Simulation summary

According to r2SCAN+rVV10, AgAl2Se4 (I-4, tetragonal) has a net magnetic moment μ of 0.12 Bohr magnetons per atom. At the r2SCAN+rVV10 shifted to the HSE06 gap level, ordered Cs0.8K0.2Br (I4/mmm, tetragonal) shows a direct optical absorption onset E_onset at 1 μm⁻¹ of 5.50 eV, a computed E_onset − Eg of 0.03 eV, a direct optical absorption onset E_onset at 10 μm⁻¹ of 6.13 eV, an α_direct at λ = 589 nm of 0.00 per μm and an ideal solar cell efficiency η (thickness L = 0.5 μm, direct absorption) of 0.0 %. According to r2SCAN+rVV10, Pt2Bi3Sb (P2_1, monoclinic) has a second-order elastic constant C44 of 32.5 GPa, a second-order elastic constant C55 of 33.1 GPa, a second-order elastic constant C66 of 33.6 GPa, a second-order elastic constant C15 of -1.2 GPa, a second-order elastic constant C25 of 1.1 GPa and a second-order elastic constant C35 of -2.0 GPa. According to r2SCAN meta-GGA, W3Mo9Ge4 (Pm) has a Bader volume averaged over W sites of 16.0 Å³, a Bader volume averaged over Mo sites of 14.8 Å³ and a Bader volume averaged over Ge sites of 15.1 Å³. According to r2SCAN+rVV10 shifted to the HSE06 gap, Fr2LiYI6 (Fm-3m, cubic) has a zero-frequency electronic refractive index of 1.97, an optical permittivity ε_opt of 3.87, a n(589 nm) of 2.03, an Abbe no. of 19, a direct optical absorption onset E_onset at 1 μm⁻¹ of 4.17 eV and a computed E_onset − Eg of 0.17 eV. At the r2SCAN meta-GGA level, TiPd4Au (Cmme, orthorhombic) shows an ε′(633 nm) of 4.3 and an imaginary part of the relative permittivity at 633 nm of 37. According to r2SCAN meta-GGA, NbCo2B4 (Immm, orthorhombic) has a Nb 4d contribution to N(EF) in states per eV per Nb atom of 0.35, a Co 3d contribution to N(EF) in states per eV per Co atom of 0.52 and a B 2p contribution to N(EF) in states per eV per B atom of 0.062. According to r2SCAN meta-GGA, MnCo2ZnC (P4/mmm) has an electric field gradient Vzz at C of 0.10 ×10²¹ V/m² and an electric field gradient asymmetry η at the carbon nucleus of 0.00.